With DFT (r2SCAN), we obtain for LaAu9Sn2 (R-3m) a unscreened plasma energy of free electrons of 3.70 eV, a least unscreened plasma energy over polarisations of 3.51 eV, a lowest plasmon of 11.30 eV, a plasmonic quality −ε1/ε2 at 633 nm of 0.25, a sunlight absorbed by an opaque piece of 35 % and a daylight through a 10 nm film of 24 %. With DFT (r2SCAN), we obtain for Mg2AgIn (P4/mmm, no. 123) a unscreened plasma energy of free electrons of 8.00 eV, a least unscreened plasma energy over polarisations of 7.59 eV, a lowest plasmon of 10.78 eV, a plasmonic quality −ε1/ε2 at 633 nm of 1.2, a sunlight absorbed by an opaque piece of 18 % and a daylight through a 10 nm film of 18 %. With DFT (r2SCAN), we obtain for CuGe3P4 (Pmn21) a unscreened plasma energy of free electrons of 3.57 eV, a least unscreened plasma energy over polarisations of 0.94 eV, a lowest plasmon of 1.54 eV, a width of clear window above plasmon of 0.00 eV, a sunlight absorbed by an opaque piece of 57 % and a daylight through a 10 nm film of 32 %. Calculations on Zr4NbRu5 (P4/mmm, no. 123) with DFT (r2SCAN) yield a unscreened plasma energy of free electrons of 4.16 eV, a least unscreened plasma energy over polarisations of 3.43 eV, a lowest plasmon of 11.63 eV, a sunlight absorbed by an opaque piece of 43 %, a daylight through a 10 nm film of 18 % and a width of hyperbolic range of 0.00 eV. With DFT (r2SCAN), we obtain for CuAg5Zn2 (Amm2, no. 38) a unscreened plasma energy of free electrons of 8.14 eV, a least unscreened plasma energy over polarisations of 7.62 eV, a plasmonic quality −ε1/ε2 at 633 nm of 4.2, a sunlight absorbed by an opaque piece of 13 %, a daylight through a 10 nm film of 44 % and a width of hyperbolic range of 0.00 eV. With DFT (r2SCAN), we obtain for Y2Ag3Au2 (Cmmm, no. 65) a unscreened plasma energy of free electrons of 4.55 eV, a least unscreened plasma energy over polarisations of 4.30 eV, a lowest plasmon of 10.80 eV, a plasmonic quality −ε1/ε2 at 633 nm of 0.29, a sunlight absorbed by an opaque piece of 40 % and a daylight through a 10 nm film of 30 %. With DFT (r2SCAN), we obtain for BaCaAg2Zn2 (P-3m1) a unscreened plasma energy of free electrons of 4.52 eV, a least unscreened plasma energy over polarisations of 2.35 eV, a lowest plasmon of 7.26 eV, a plasmonic quality −ε1/ε2 at 633 nm of 0.92, a sunlight absorbed by an opaque piece of 31 % and a daylight through a 10 nm film of 37 %. Calculations on V4C3 (R-3m, no. 166) with DFT (r2SCAN) yield a unscreened plasma energy of free electrons of 2.72 eV, a least unscreened plasma energy over polarisations of 2.04 eV, a lowest plasmon of 12.84 eV, a plasmonic quality −ε1/ε2 at 633 nm of 0.05, a sunlight absorbed by an opaque piece of 39 % and a daylight through a 10 nm film of 19 %.